Computed values

1. α-Al2O3, Cl_O–F_O complex, most favourable atomic arrangement for each defect charge: HSE (remark: not checked against measurements) lowest eigenvalue of the elastic dipole tensor in charge state 0 (positive for lattice expansion) 19.4 eV, second-largest principal component of the elastic dipole tensor for charge state 0 (positive if the defect expands the lattice) 30.9 eV, largest principal value of the elastic dipole tensor in charge state 0 (positive for lattice expansion) 40.2 eV
2. α-quartz GeO2 [P3121], F on O's site next to F on O's site, in its lowest form at each charge: DD-r²SCAN (remark: the pair may not be bound; not checked against measurements) lowest principal value of the defect elastic dipole, q = -2, Fermi energy at the valence-band maximum (expansion positive) -6.1 eV, P2 (principal elastic dipole components ordered P1 ≤ P2 ≤ P3, positive = expansive), q = -2, EF = E_VBM 1.0 eV, highest principal component of the elastic dipole tensor, P_max (charge state -2, Fermi level at the valence band maximum, positive for expansion of the host) 2.2 eV
3. 4H-SiC, Si_C–V_C complex, most favourable atomic arrangement for each defect charge: DD-r²SCAN (remark: not checked against measurements) lowest principal value of the defect elastic dipole, q = +2, Fermi energy at the valence-band maximum (expansion positive) 13.2 eV, P2 (principal elastic dipole components ordered P1 ≤ P2 ≤ P3, positive = expansive), q = +2, EF = E_VBM 22.6 eV, highest principal component of the elastic dipole tensor, P_max (charge state +2, Fermi level at the valence band maximum, positive for expansion of the host) 27.5 eV
4. diamond-cubic Ge, C_Ge–Sn_Ge complex, most favourable atomic arrangement for each defect charge: DD-r²SCAN lowest eigenvalue of the elastic dipole tensor in charge state 0 (positive for lattice expansion) -7.8 eV, second-largest principal component of the elastic dipole tensor for charge state 0 (positive if the defect expands the lattice) -7.8 eV, largest principal value of the elastic dipole tensor in charge state 0 (positive for lattice expansion) -6.6 eV
5. rhombohedral AlLaO3 [R-3c], Mn_Al, most favourable atomic arrangement for each defect charge: r²SCAN (remark: rough, as the host's stress is far from linear; the supercell may bias an open shell's anisotropy; not checked against measurements) lowest principal value of the defect elastic dipole, q = -1, Fermi energy at the valence-band maximum (expansion positive) 14.7 eV, P2 (principal elastic dipole components ordered P1 ≤ P2 ≤ P3, positive = expansive), q = -1, EF = E_VBM 17.0 eV, highest principal component of the elastic dipole tensor, P_max (charge state -1, Fermi level at the valence band maximum, positive for expansion of the host) 17.0 eV
6. hexagonal La2O3 [P-3m1], Al on La's site next to Si on La's site, in its lowest form at each charge: r²SCAN (remark: depends on the cell's size; not checked against measurements) lowest principal value of the defect elastic dipole, q = -1, Fermi energy at the valence-band maximum (expansion positive) -8.1 eV, P2 (principal elastic dipole components ordered P1 ≤ P2 ≤ P3, positive = expansive), q = -1, EF = E_VBM -1.0 eV, highest principal component of the elastic dipole tensor, P_max (charge state -1, Fermi level at the valence band maximum, positive for expansion of the host) 5.2 eV
7. zinc-blende GaP [F-43m], Cd on Ga's site next to interstitial H, in its lowest form at each charge: DD-r²SCAN (remark: not checked against measurements) lowest eigenvalue of the elastic dipole tensor in charge state 0 (positive for lattice expansion) 9.8 eV, second-largest principal component of the elastic dipole tensor for charge state 0 (positive if the defect expands the lattice) 9.8 eV, largest principal value of the elastic dipole tensor in charge state 0 (positive for lattice expansion) 10.4 eV
8. monoclinic ZrO2, Al_Zr–Sr_Zr complex, most favourable atomic arrangement for each defect charge: DD-r²SCAN (remark: not checked against measurements) lowest principal value of the defect elastic dipole, q = -3, Fermi energy at the valence-band maximum (expansion positive) 1.3 eV, P2 (principal elastic dipole components ordered P1 ≤ P2 ≤ P3, positive = expansive), q = -3, EF = E_VBM 8.7 eV, highest principal component of the elastic dipole tensor, P_max (charge state -3, Fermi level at the valence band maximum, positive for expansion of the host) 26.9 eV
9. c-Si, Bi_Si–Cl_i complex, most favourable atomic arrangement for each defect charge: HSE lowest eigenvalue of the elastic dipole tensor in charge state 0 (positive for lattice expansion) 15.3 eV, second-largest principal component of the elastic dipole tensor for charge state 0 (positive if the defect expands the lattice) 15.3 eV, largest principal value of the elastic dipole tensor in charge state 0 (positive for lattice expansion) 29.1 eV
10. wurtzite AlN [P63mc], Ca on Al's site next to interstitial H, in its lowest form at each charge: r²SCAN (remark: not checked against measurements) lowest principal value of the defect elastic dipole, q = +1, Fermi energy at the valence-band maximum (expansion positive) 16.2 eV, P2 (principal elastic dipole components ordered P1 ≤ P2 ≤ P3, positive = expansive), q = +1, EF = E_VBM 16.4 eV, highest principal component of the elastic dipole tensor, P_max (charge state +1, Fermi level at the valence band maximum, positive for expansion of the host) 21.9 eV
11. B4 ZnO, Sn_Zn–H_i complex, most favourable atomic arrangement for each defect charge: DD-r²SCAN (remark: not checked against measurements) lowest principal value of the defect elastic dipole, q = +1, Fermi energy at the valence-band maximum (expansion positive) 11.3 eV, P2 (principal elastic dipole components ordered P1 ≤ P2 ≤ P3, positive = expansive), q = +1, EF = E_VBM 12.8 eV, highest principal component of the elastic dipole tensor, P_max (charge state +1, Fermi level at the valence band maximum, positive for expansion of the host) 18.1 eV
12. zinc-blende GaAs [F-43m], N on As's site next to Si on Ga's site, in its lowest form at each charge: DD-r²SCAN (remark: the pair may not be bound) lowest principal value of the defect elastic dipole, q = +1, Fermi energy at the valence-band maximum (expansion positive) -15.8 eV, P2 (principal elastic dipole components ordered P1 ≤ P2 ≤ P3, positive = expansive), q = +1, EF = E_VBM -14.0 eV, highest principal component of the elastic dipole tensor, P_max (charge state +1, Fermi level at the valence band maximum, positive for expansion of the host) -14.0 eV
13. wurtzite GaN [P6_3mc], Be_Ga–Cd_Ga complex, most favourable atomic arrangement for each defect charge: HSE (remark: the pair may not be bound; not checked against measurements) lowest principal value of the defect elastic dipole, q = -2, Fermi energy at the valence-band maximum (expansion positive) 0.7 eV, P2 (principal elastic dipole components ordered P1 ≤ P2 ≤ P3, positive = expansive), q = -2, EF = E_VBM 1.6 eV, highest principal component of the elastic dipole tensor, P_max (charge state -2, Fermi level at the valence band maximum, positive for expansion of the host) 5.5 eV
14. bixbyite Y2O3, Zr_Y–V_Y complex, most favourable atomic arrangement for each defect charge: r²SCAN (remark: not checked against measurements) lowest principal value of the defect elastic dipole, q = -2, Fermi energy at the valence-band maximum (expansion positive) -2.3 eV, P2 (principal elastic dipole components ordered P1 ≤ P2 ≤ P3, positive = expansive), q = -2, EF = E_VBM 1.1 eV, highest principal component of the elastic dipole tensor, P_max (charge state -2, Fermi level at the valence band maximum, positive for expansion of the host) 9.7 eV
15. rutile SnO2, Sb_Sn–Zn_Sn complex, most favourable atomic arrangement for each defect charge: r²SCAN (remark: not checked against measurements) lowest principal value of the defect elastic dipole, q = -1, Fermi energy at the valence-band maximum (expansion positive) -3.9 eV, P2 (principal elastic dipole components ordered P1 ≤ P2 ≤ P3, positive = expansive), q = -1, EF = E_VBM -2.0 eV, highest principal component of the elastic dipole tensor, P_max (charge state -1, Fermi level at the valence band maximum, positive for expansion of the host) -1.6 eV
16. monoclinic HfO2 [P21/c], Nb on Hf's site next to interstitial N, in its lowest form at each charge: r²SCAN (remark: the pair may not be bound; the supercell may bias an open shell's anisotropy; not checked against measurements) lowest principal value of the defect elastic dipole, q = +3, Fermi energy at the valence-band maximum (expansion positive) -3.1 eV, P2 (principal elastic dipole components ordered P1 ≤ P2 ≤ P3, positive = expansive), q = +3, EF = E_VBM 4.8 eV, highest principal component of the elastic dipole tensor, P_max (charge state +3, Fermi level at the valence band maximum, positive for expansion of the host) 9.3 eV